crystal	symmetry	case	theory	remark	defect pairing energy (negative when pairing is favourable) [eV]
tetragonal Ga8GeAs7	P-4m2	dopants far apart	SevenNet-0 (machine-learned potential)	-	0.024
rhombohedral Ge3Si3SeN7	R3	dopants far apart	MACE-MPA-0 (machine-learned potential)	-	0.511
rhombohedral In7Sb7S7P2Te12	R3	dopants far apart	rVV10	doubtful: the reference from which the result counts may be unsound	0.423
monoclinic Pt2Sn2SbS7	Pm	intermediate pair configuration	MACE-MPA-0+D3(BJ) (machine-learned potential)	-	0.079
Sc8Al7Au	I4/mmm	close pair	CHGNet 0.3.0 (machine-learned potential)	-	-0.011
triclinic Si6ON7	P1	closely spaced dopants	PBE	-	-1.595
monoclinic Si6CN7	Pm	intermediate pair configuration	PBE+D3	doubtful: it includes the strain energy of another functional's geometry	-0.060
As15Te	C2/m	close pair	PBEsol+D3(BJ)	doubtful: it includes the strain energy of another functional's geometry	-0.020
monoclinic Zn9Hg9P2S16	Cm	closely spaced dopants	r2SCAN+SOC	doubtful: it includes the strain energy of another functional's geometry	0.299
trigonal Zn6Mg6S5ClSe6	P3m1	intermediate pair configuration	PBEsol	doubtful: it includes the strain energy of another functional's geometry	0.012
rhombohedral Si7P	R-3m	closely spaced dopants	PBEsol	doubtful	0.191
monoclinic Si8Ge7S	Cm	intermediate pair configuration	PBEsol	doubtful	0.204
orthorhombic Si7Sb	Amm2	intermediate pair configuration	PBEsol	-	0.200
monoclinic Ag2MgNa5O4	C2	closely spaced dopants	PBE	doubtful: it includes the strain energy of another functional's geometry	-0.135
monoclinic Th3YP7Cl	Cm	dopants far apart	PBEsol	doubtful	1.323
orthorhombic Hg7GaSr8	Cmmm	intermediate pair configuration	PET-MAD-S 1.6 (machine-learned potential)	-	-0.002
triclinic Si6BiGe5	P1	closely spaced dopants	PBEsol	doubtful	0.084
Bi2V2O7Cl	P1	far pair	r²SCAN	doubtful	-0.404
triclinic Mg7Ge7C2N12	P-1	intermediate pair configuration	PBE	doubtful: it includes the strain energy of another functional's geometry	-0.262
orthorhombic Ni10Co2Fe3Mn	Pmm2	closely spaced dopants	MEAM (force field)	doubtful: the cells may differ in a second way, such as a distortion that only some of them made, so their differences needn't come from the stated change	-0.033
In5SiGa2Te2Se6	P3m1	close pair	PBE+D3(BJ)	doubtful: the reference from which the result counts may be unsound	-0.587
triclinic Mo2Ti10Zr3N15	P1	closely spaced dopants	PBEsol	doubtful: the reference from which the result counts may be unsound	0.095
monoclinic Ga15Ge2As10Sb3	Cm	closely spaced dopants	PET-MAD-S 1.6+D3(BJ) (machine-learned potential)	-	0.286
triclinic Ga2W9Si16	P1	intermediate pair configuration	LDA	doubtful: it includes the strain energy of another functional's geometry	0.159